Simulation summary

Task: estimate the r2SCAN result for Ga2O (Pca21).
Answer: magnetic moment 0.0 μB per atom

Q: What does r²SCANh give for Mn<sub>6</sub>Mg<sub>7</sub>Li<sub>31</sub>N<sub>26</sub> (P1, No. 1) (remark: the magnetic order is undecided)?
A: The magnetic moment is 0.1 μB per atom.

Task: estimate the r²SCAN+rVV10 result for chalcopyrite BeSiAs2 (I-42d).
Answer: magnetic moment 0.0 μB per atom

Task: estimate the r2SCAN result for AgAsO<sub>3</sub> (R-3, No. 148).
Answer: magnetic moment 0.0 μB per atom

Q: What does r2SCAN give for W<sub>3</sub>Al<sub>2</sub>N<sub>6</sub> (Cmcm, No. 63)?
A: The magnetic moment is 0.0 μB per atom.

Q: What does r²SCAN+U give for ZrCr<sub>2</sub>NiO<sub>6</sub> (Pc, No. 7)?
A: The magnetic moment is 0.0 μB per atom.

Task: estimate the r2SCAN result for BaGa2GeTe5 (I-4).
Answer: magnetic moment 0.0 μB per atom

Q: What does r2SCAN give for ZrK<sub>2</sub>Rb<sub>2</sub>Po<sub>4</sub> (Pbcn, No. 60)?
A: The magnetic moment is 0.0 μB per atom.

Task: estimate the r2SCAN result for ScFeRh2 (Fm-3m).
Answer: magnetic moment 1.1 μB per atom

Task: estimate the r2SCAN result for Rh<sub>3</sub>TaGe<sub>3</sub> (Pm, No. 6).
Answer: magnetic moment 0.0 μB per atom

Q: What does r2SCAN give for In2Ge (P-4m2)?
A: The magnetic moment is 0.0 μB per atom.

Task: estimate the r2SCAN result for Hf5Nb3 (Immm).
Answer: magnetic moment 0.0 μB per atom